{"compound": "formation of 2 O* from surface-bound O2 on the (111) facet of Rh with CH2CHCH2 already adsorbed at an areal density of 2.0 nm⁻²", "system": "1.01 nm² surface supercell", "method": "harmonic transition-state theory on RPBE//rev-vdW-DF2", "remark": "any barrier to entering the layer is left out", "log₁₀ of the reaction probability per gas-surface collision at 300 °C, without blocking by the layer": 0.0}
{"compound": "reaction Ti(CH3)2Cp2* → Ti(cyclo[CCHCHCHCH])(CH3)2(Cp)* + H* on Al-terminated Al3Ti(110) precovered with 2.7 CH3CH(CH2)CH3 per nm²", "system": "1.87 nm² surface supercell", "method": "harmonic transition-state theory on optB88-vdW//rev-vdW-DF2", "remark": "the same calculation in rev-vdW-DF2 missed its lab check on clean surfaces' barriers; the barrier may be too high, as the path starts above the reactants' lowest state; may be too fast, as any rise to the separated fragments isn't counted", "log₁₀ of the reaction probability per gas-surface collision at 300 °C, without blocking by the layer": -10.1}
{"compound": "reaction Ru(C2H5)Cp(CO)2* → Ru(C2H4)Cp(CO)2* + H* on Ru(0001) precovered with 10.1 O per nm²", "system": "1.59 nm² surface supercell", "method": "harmonic transition-state theory on r2SCAN+rVV10//rev-vdW-DF2", "remark": "the same calculation in rev-vdW-DF2 missed its lab check on clean surfaces' barriers; any barrier to entering the layer is left out; may be too fast, as any rise to the separated fragments isn't counted", "log₁₀ of the reaction probability per gas-surface collision at 300 °C, without blocking by the layer": -0.2}
{"compound": "the reaction CH3OH* → CH3O* + H* on Mo(110) precovered with 1.7 PhEt per nm²", "system": "1.75 nm² cell, PhEt: ethylbenzene", "method": "harmonic transition-state theory on optB88-vdW//rev-vdW-DF2", "remark": "the same calculation in rev-vdW-DF2 missed its lab check on clean surfaces' barriers; the search may have missed a lower arrangement of the layer; any barrier to entering the layer is left out", "log₁₀ of the reaction probability per gas-surface collision at 300 °C, without blocking by the layer": 0.0}
{"compound": "SiH4* → SiH3* + H* on Si-terminated C54-TiSi2(111) with 8.8 Br/nm² preadsorbed", "system": "1.36 nm² surface supercell", "method": "harmonic transition-state theory on r2SCAN+rVV10//rev-vdW-DF2", "remark": "the same calculation in rev-vdW-DF2 missed its lab check on clean surfaces' barriers; the layer has a lower arrangement that the search missed; the barrier may be too high, as the path starts above the reactants' lowest state; the surface itself rearranges; counts from the reactant's rearranged layer; the top may be too high, as its layer is in a higher form than the reactant's; the search may have missed a lower arrangement of the layer; may include a further rebuilding of the surface; the layer is metastable", "log₁₀ of the reaction probability per gas-surface collision at 300 °C, without blocking by the layer": -11.1}
{"compound": "reaction Ir(MeCp)(chd)* → Ir(cyclo[C(CH2)CHCHCHCH])(chd)* + H* on Ir(111) precovered with 5.0 O per nm²", "system": "1.61 nm² cell, chd: 1,3-cyclohexadiene", "method": "harmonic transition-state theory on RPBE//rev-vdW-DF2", "remark": "any barrier to entering the layer is left out; may be too fast, as any rise to the separated fragments isn't counted", "log₁₀ of the reaction probability per gas-surface collision at 300 °C, without blocking by the layer": -15.6}
{"compound": "the reaction MoOCl4* → MoOCl3* + Cl* on Si-terminated tetragonal MoSi2(112) precovered with 12.1 O per nm²", "system": "1.24 nm² cell", "method": "harmonic transition-state theory on rev-vdW-DF2", "remark": "this method missed its lab check on clean surfaces' barriers; the layer has a lower arrangement that the search missed; the surface itself rearranges; may include a further rebuilding of the surface; any barrier to entering the layer is left out", "log₁₀ of the reaction probability per gas-surface collision at 300 °C, without blocking by the layer": 0.0}
{"compound": "reaction CH3C(CH2)CH3* → CH3C(CH2)CH2* + H* on Al-terminated RuAl(100) precovered with 1.9 tmm per nm²", "system": "1.07 nm² cell, tmm: trimethylenemethane", "method": "harmonic transition-state theory on r2SCAN+rVV10//rev-vdW-DF2", "remark": "the same calculation in rev-vdW-DF2 missed its lab check on clean surfaces' barriers; any barrier to entering the layer is left out", "log₁₀ of the reaction probability per gas-surface collision at 300 °C, without blocking by the layer": -8.2}
{"compound": "surface dissociation step AlClI2* + * → AlClI* + I* on Al/Co-terminated CoAl(110)", "method": "harmonic transition-state theory on RPBE//rev-vdW-DF2", "log10 of the reaction probability per incident gas molecule at 300 °C": 0.0}
{"compound": "the reaction SiI4* → SiI3* + I* on Si-terminated TaSi2(10-12)", "method": "harmonic transition-state theory on RPBE//rev-vdW-DF2", "remark": "it probably has a faster way to split", "log10 of the reaction probability per incident gas molecule at 300 °C": -9.0}
{"compound": "the reaction SiH2I2* → SiH2I* + I* on Si-terminated NbSi2(10-12)", "method": "harmonic transition-state theory on RPBE//rev-vdW-DF2", "remark": "it probably has a faster way to split", "log10 of the reaction probability per incident gas molecule at 300 °C": -2.2}
{"compound": "reaction Cu(hfac)2* → Cu(hfac)* + hfac* on Al-terminated θ-CuAl2(001) precovered with 2.7 C2H5 per nm²", "system": "1.83 nm² cell, hfac: hexafluoroacetylacetonate", "method": "harmonic transition-state theory on optB88-vdW//rev-vdW-DF2", "remark": "the same calculation in rev-vdW-DF2 missed its lab check on clean surfaces' barriers; the surface itself rearranges; DFT didn't follow the whole path; may be too fast, as any rise to the separated fragments isn't counted", "log₁₀ of the reaction probability per gas-surface collision at 300 °C, without blocking by the layer": 0.0}
{"compound": "reaction iPr-dad* → CH3CH(CH3)NCHCHNC(CH3)CH3* + H* on Ni/Si-terminated NiSi(111)", "system": "iPr-dad: 1,4-diisopropyl-1,4-diazabutadiene", "method": "harmonic transition-state theory on r2SCAN+rVV10//rev-vdW-DF2", "remark": "the same calculation in rev-vdW-DF2 missed its lab check on barriers", "log10 of the reaction probability per incident gas molecule at 300 °C": 0.0}
{"compound": "the reaction SiI3CH3* → CH3* + SiI3* on Si-terminated PtSi(011) (axes b < a < c)", "method": "harmonic transition-state theory on RPBE//rev-vdW-DF2", "remark": "only an estimate, as no saddle converged; further bonds break past the saddle", "log10 of the reaction probability per incident gas molecule at 300 °C": -18.4}
{"compound": "reaction Ni(CO)4* → Ni(CO)3* + CO* on Al/Ni-terminated NiAl(110) precovered with 4.3 CO per nm²", "system": "0.94 nm² surface supercell", "method": "harmonic transition-state theory on RPBE//rev-vdW-DF2", "remark": "any barrier to entering the layer is left out; may be too fast, as any rise to the separated fragments isn't counted", "log₁₀ of the reaction probability per gas-surface collision at 300 °C, without blocking by the layer": -15.7}